Calculated properties

PBEsol, quasi-harmonic to first order predicts that tetragonal PaBO4 (I41/amd, No. 141) has a mean linear thermal expansion at 300 K by PBEsol of 4.8 10⁻⁶/K, a mean linear thermal expansion from 300 to 1000 K by PBEsol of 6.1 10⁻⁶/K and a mean Grüneisen parameter at 300 K by PBEsol of 1.15.